1. CaYAgTe3 in Cmcm: r2SCAN a 4.329 Å, cell length b 14.50 Å, unit cell dimension c 11.43 Å, density 5.737 g/cm^3, average distance from each atom to its closest neighbor 2.908 Å, average distance from Ag to its 4 nearest neighbors 2.785 Å
2. Na3H2At in I4/mmm, -1% biaxial strain in the (001) plane: r2SCAN a 4.537 Å, unit cell dimension c 12.11 Å, density 3.744 g/cm^3, average distance from each atom to its closest neighbor 2.488 Å, shortest At–X distance (X in the first shell) 3.208 Å, maximum distance from At to its first-shell neighbors 3.208 Å
3. ε-SnAg3 in No. 59, biaxially strained by +2% in the (001) plane: r2SCAN a 4.917 Å, cell length b 6.125 Å, unit cell dimension c 5.087 Å, density 9.588 g/cm^3, average distance from each atom to its closest neighbor 2.934 Å, shortest Ag–X distance (X in the first shell) 2.934 Å; vs experiment: SnAg3 (Pmmn): a = 2.99, c = 4.81 Å (on the paper's own axes); unstrained SnAg3 (Pmmn): density 9.83 g/cm³ (aged filings)
4. C2HgN2 in No. 122, 1.5 GPa: r2SCAN+D3(BJ) a 9.301 Å, unit cell dimension c 8.402 Å, density 4.617 g/cm^3, average distance from each atom to its closest neighbor 1.328 Å, shortest Hg–X distance (X in the first shell) 2.025 Å, maximum distance from Hg to its first-shell neighbors 2.025 Å; vs experiment: C2HgN2 (I-42d) at ambient pressure: a = 9.693, c = 8.896 Å (single crystal); C2HgN2 (tetragonal, I-42d) at ambient pressure: density 3.996 g/cm³ (298 K)
5. Zr2MoN in No. 12: r2SCAN a 5.191 Å, cell length b 10.07 Å, unit cell dimension c 3.342 Å, density 7.250 g/cm^3, average distance from each atom to its closest neighbor 2.137 Å, average distance from Mo to its 2 nearest neighbors 1.990 Å
6. HgZn2AsI3 in No. 6, biaxially strained by +2.4% in the (010) plane: HSE06 a 7.399 Å, cell length b 4.453 Å, unit cell dimension c 7.889 Å, density 5.028 g/cm^3, average distance from each atom to its closest neighbor 2.572 Å, shortest Hg–X distance (X in the first shell) 2.509 Å
7. Ca2BaSeO6 in No. 148, biaxially strained by +1% in the (0001) plane: r2SCAN a 6.040 Å, unit cell dimension c 13.71 Å, density 4.513 g/cm^3, average distance from each atom to its closest neighbor 2.013 Å, shortest Se–X distance (X in the first shell) 1.823 Å, maximum distance from Se to its first-shell neighbors 1.823 Å
8. V4Mo in No. 2: r2SCAN a 3.018 Å, cell length b 4.990 Å, unit cell dimension c 4.991 Å, density 7.267 g/cm^3, average distance from each atom to its closest neighbor 2.590 Å, average distance from Mo to its 8 nearest neighbors 2.598 Å
9. SnRb2Cl6 in No. 164: HSE06 a 7.200 Å, unit cell dimension c 6.296 Å, density 2.951 g/cm^3, average distance from each atom to its closest neighbor 2.684 Å, average distance from Rb to its 15 nearest neighbors 3.843 Å
10. La6InAgZn4 in I4/mmm, +2.4% uniaxial strain along [001]: r2SCAN a 5.312 Å, unit cell dimension c 23.47 Å, density 6.608 g/cm^3, average distance from each atom to its closest neighbor 3.270 Å, shortest Ag–X distance (X in the first shell) 3.395 Å, maximum distance from Ag to its first-shell neighbors 3.989 Å
11. NbSc3N4 in No. 65: r2SCAN a 6.333 Å, cell length b 8.905 Å, unit cell dimension c 3.139 Å, density 5.325 g/cm^3, average distance from each atom to its closest neighbor 2.211 Å
12. Al2In3P2As3 in No. 160, biaxially strained by -1% in the (0001) plane: HSE06 a 4.094 Å, unit cell dimension c 51.11 Å, density 4.601 g/cm^3, average distance from each atom to its closest neighbor 2.492 Å, shortest In–X distance (X in the first shell) 2.528 Å, maximum distance from In to its first-shell neighbors 2.626 Å
13. Sr2RuGa in R3m, at 3 GPa: r2SCAN a 4.213 Å, unit cell dimension c 23.34 Å, density 4.805 g/cm^3, average distance from each atom to its closest neighbor 2.816 Å, shortest Ru–X distance (X in the first shell) 2.432 Å, maximum distance from Ru to its first-shell neighbors 2.432 Å
14. In3Mg in No. 69: r2SCAN (remark: doubtful: the k-mesh, or the interpolation on it, may be too coarse) a 6.369 Å, cell length b 6.478 Å, average distance from each atom to its closest neighbor 3.184 Å
15. Al2GaPAs2 in No. 156, 4 GPa: r2SCAN a 3.905 Å, unit cell dimension c 9.554 Å, density 4.008 g/cm^3, average distance from each atom to its closest neighbor 2.376 Å, shortest Ga–X distance (X in the first shell) 2.403 Å, maximum distance from Ga to its first-shell neighbors 2.413 Å
16. BaZrO3 in I4/mcm, +3% biaxial strain in the (001) plane: PBEsol a 6.074 Å, unit cell dimension c 8.254 Å, density 6.032 g/cm^3, average distance from each atom to its closest neighbor 2.277 Å, shortest Zr–X distance (X in the first shell) 2.063 Å, maximum distance from Zr to its first-shell neighbors 2.148 Å; vs experiment: unstrained BaZrO3 (cubic, Pm-3m): density 6.26 g/cm³ (theoretical density)